Crystal	Symmetry	Functional	Result
IrCoAs6	C2/m	r2SCAN	electric field gradient Vzz at Ir -3.65 ×10²¹ V/m²; asymmetry parameter of the electric field gradient at Ir 0.63
AuCu2Cs2Br6	C2/m	r2SCAN+rVV10	electric field gradient Vzz at Au 12.7 ×10²¹ V/m²; asymmetry parameter of the electric field gradient at Au 0.06; magnitude of the Au quadrupole coupling constant 168 MHz; position of the highest-frequency peak in the gold NQR spectrum 84.3 MHz
Pt4Pd4Nb	I4/mmm	r2SCAN	electric field gradient Vzz at Pt -8.89 ×10²¹ V/m²; asymmetry parameter of the electric field gradient at Pt 0.11
AuPtSc2	Pmc21	r2SCAN	electric field gradient Vzz at Pt -18.7 ×10²¹ V/m²; asymmetry parameter of the electric field gradient at Pt 0.47; electric field gradient Vzz at Au -20.0 ×10²¹ V/m²; asymmetry parameter of the electric field gradient at Au 0.86; magnitude of the Au quadrupole coupling constant 264 MHz; position of the highest-frequency peak in the gold NQR spectrum 147 MHz
BaCa2YPt	P4/mmm	r2SCAN	electric field gradient Vzz at Pt 33.8 ×10²¹ V/m²; asymmetry parameter of the electric field gradient at Pt 0.00
LaPtCu	P-6m2	r2SCAN	electric field gradient Vzz at Pt 22.7 ×10²¹ V/m²; asymmetry parameter of the electric field gradient at Pt 0.00
ZnPtYGe2	I-4m2	r2SCAN	electric field gradient Vzz at Pt -6.49 ×10²¹ V/m²; asymmetry parameter of the electric field gradient at Pt 0.00
PtMgTe2	Immm	r2SCAN+rVV10	electric field gradient Vzz at Pt 20.0 ×10²¹ V/m²; asymmetry parameter of the electric field gradient at Pt 0.45
PtIrLa2	Amm2	r2SCAN	electric field gradient Vzz at Ir 10.2 ×10²¹ V/m²; asymmetry parameter of the electric field gradient at Ir 0.01; magnitude of the Ir quadrupole coupling constant 201 MHz; position of the highest-frequency peak in the iridium NQR spectrum 100 MHz; electric field gradient Vzz at Pt 18.4 ×10²¹ V/m²; asymmetry parameter of the electric field gradient at Pt 0.31
PtNb3Ta4	P4/mmm	r2SCAN	electric field gradient Vzz at Ta 1.59 ×10²¹ V/m²; asymmetry parameter of the electric field gradient at Ta 0.19; magnitude of the Ta quadrupole coupling constant 122 MHz; position of the highest-frequency peak in the tantalum NQR spectrum 26.0 MHz; electric field gradient Vzz at Pt 29.6 ×10²¹ V/m²; asymmetry parameter of the electric field gradient at Pt 0.00
ZnPtNb	P63/mmc	r2SCAN	electric field gradient Vzz at Pt 13.5 ×10²¹ V/m²; asymmetry parameter of the electric field gradient at Pt 0.00
HgMgSi2As4	I-4	r2SCAN	electric field gradient Vzz at Hg 10.6 ×10²¹ V/m²; asymmetry parameter of the electric field gradient at Hg 0.00
InPtPdGd	P63mc	r2SCAN	electric field gradient Vzz at Pt -4.15 ×10²¹ V/m²; asymmetry parameter of the electric field gradient at Pt 0.00
AgPtSr2	P21/m	r2SCAN	electric field gradient Vzz at Pt 11.4 ×10²¹ V/m²; asymmetry parameter of the electric field gradient at Pt 0.13
HgZnTe2	R3m	r2SCAN+rVV10	electric field gradient Vzz at Hg -2.00 ×10²¹ V/m²; asymmetry parameter of the electric field gradient at Hg 0.00; magnitude of the Hg quadrupole coupling constant 18.7 MHz; position of the highest-frequency peak in the mercury NQR spectrum 9.37 MHz
ordered Sr0.5Ca0.5Pt	P-6m2	r2SCAN	electric field gradient Vzz at Pt -37.9 ×10²¹ V/m²; asymmetry parameter of the electric field gradient at Pt 0.00
HgS	Pm-3n	r2SCAN+rVV10	electric field gradient Vzz at Hg -14.4 ×10²¹ V/m²; asymmetry parameter of the electric field gradient at Hg 0.00; magnitude of the Hg quadrupole coupling constant 135 MHz; position of the highest-frequency peak in the mercury NQR spectrum 67.5 MHz
Y4RhIr2	R-3m	r2SCAN	electric field gradient Vzz at Ir -0.90 ×10²¹ V/m²; asymmetry parameter of the electric field gradient at Ir 0.00; magnitude of the Ir quadrupole coupling constant 17.7 MHz; position of the highest-frequency peak in the iridium NQR spectrum 8.87 MHz
CaNiAu	Imma	r2SCAN	electric field gradient Vzz at Au -29.7 ×10²¹ V/m²; asymmetry parameter of the electric field gradient at Au 0.00; magnitude of the Au quadrupole coupling constant 393 MHz; position of the highest-frequency peak in the gold NQR spectrum 197 MHz
Ir2Sc7S2	Imm2	r2SCAN	electric field gradient Vzz at Ir -37.8 ×10²¹ V/m²; asymmetry parameter of the electric field gradient at Ir 0.81; magnitude of the Ir quadrupole coupling constant 746 MHz; position of the highest-frequency peak in the iridium NQR spectrum 411 MHz
Ir4BaGe6	I-42m	r2SCAN	electric field gradient Vzz at Ir 12.9 ×10²¹ V/m²; asymmetry parameter of the electric field gradient at Ir 0.29
InAuNa2Cl6	P1	r2SCAN+rVV10	electric field gradient Vzz at Au -35.3 ×10²¹ V/m²; asymmetry parameter of the electric field gradient at Au 0.21; magnitude of the Au quadrupole coupling constant 467 MHz; position of the highest-frequency peak in the gold NQR spectrum 235 MHz
Ca3Ir2As3	Cmcm	r2SCAN	electric field gradient Vzz at Ir 18.9 ×10²¹ V/m²; asymmetry parameter of the electric field gradient at Ir 0.10; magnitude of the Ir quadrupole coupling constant 373 MHz; position of the highest-frequency peak in the iridium NQR spectrum 187 MHz
SnIrSr2N	P4/mmm	r2SCAN	electric field gradient Vzz at Ir -55.5 ×10²¹ V/m²; asymmetry parameter of the electric field gradient at Ir 0.00
GaIn2La8	Immm	r2SCAN	electric field gradient Vzz at In -5.61 ×10²¹ V/m²; asymmetry parameter of the electric field gradient at In 0.01; magnitude of the In quadrupole coupling constant 105 MHz; position of the highest-frequency peak in the indium NQR spectrum 17.4 MHz; electric field gradient Vzz at Ga -5.36 ×10²¹ V/m²; asymmetry parameter of the electric field gradient at Ga 0.69
AuZn11In	C2/m	r2SCAN	electric field gradient Vzz at Au -15.5 ×10²¹ V/m²; asymmetry parameter of the electric field gradient at Au 0.79; magnitude of the Au quadrupole coupling constant 205 MHz; position of the highest-frequency peak in the gold NQR spectrum 113 MHz
AuCaSr	Pnma	r2SCAN	electric field gradient Vzz at Au -7.67 ×10²¹ V/m²; asymmetry parameter of the electric field gradient at Au 0.38; magnitude of the Au quadrupole coupling constant 101 MHz; position of the highest-frequency peak in the gold NQR spectrum 52.0 MHz
Os2LiCsO8	C2/m	r2SCAN	electric field gradient Vzz at Os -9.80 ×10²¹ V/m²; asymmetry parameter of the electric field gradient at Os 0.45; magnitude of the Os quadrupole coupling constant 204 MHz; position of the highest-frequency peak in the osmium NQR spectrum 105 MHz
SnIrHf	P-62m	r2SCAN	electric field gradient Vzz at Hf -9.61 ×10²¹ V/m²; asymmetry parameter of the electric field gradient at Hf 0.77; magnitude of the Hf quadrupole coupling constant 783 MHz
Rh5Ir	Cmmm	r2SCAN	electric field gradient Vzz at Ir 0.55 ×10²¹ V/m²; asymmetry parameter of the electric field gradient at Ir 0.90; magnitude of the Ir quadrupole coupling constant 10.8 MHz; position of the highest-frequency peak in the iridium NQR spectrum 6.11 MHz
Au2La5O2	Fmmm	r2SCAN+rVV10	electric field gradient Vzz at Au 27.9 ×10²¹ V/m²; asymmetry parameter of the electric field gradient at Au 0.12; magnitude of the Au quadrupole coupling constant 370 MHz; position of the highest-frequency peak in the gold NQR spectrum 185 MHz
AlPtPdLa	P-6m2	r2SCAN	electric field gradient Vzz at Pt 24.2 ×10²¹ V/m²; asymmetry parameter of the electric field gradient at Pt 0.00